Zn at the Σ3 (112)[1-10] symmetric tilt grain boundary (coherent twin) in bcc Mo, substituting for Mo, 2.74 solute atoms per nm² by r2SCAN + Landauer transport (remark: this method missed its lab check on pure metals' clean boundaries; may not be converged) → specific resistance added to the clean boundary's 0.165 fΩ m², specific resistance 0.826 fΩ m², mean electron reflection probability 49.8 %, Landauer conductance per area 0.6026 ×10¹⁵ S/m²
Ti impurity at the hcp Ru (10-12)[1-210] symmetric tilt GB, Ru-site substitution, solute areal density 2.92 nm⁻² by PBEsol + Landauer transport (remark: the same calculation in r2SCAN missed its lab check on pure metals' clean boundaries; may not be converged) → specific resistance added to the clean boundary's 0.025 fΩ m², specific resistance 0.569 fΩ m², mean electron reflection probability 49.6 %, Landauer conductance per area 0.8720 ×10¹⁵ S/m²
Mg at the Σ17 (410)[001] symmetric tilt grain boundary in fcc Cu, Cu-site substitution, solute areal density 3.79 nm⁻² by r2SCAN + Landauer transport (remark: this method missed its lab check on pure metals' clean boundaries; may not be converged) → specific resistance added to the clean boundary's 0.009 fΩ m², specific resistance 0.138 fΩ m², mean electron reflection probability 13.5 %, Landauer conductance per area 0.9819 ×10¹⁵ S/m²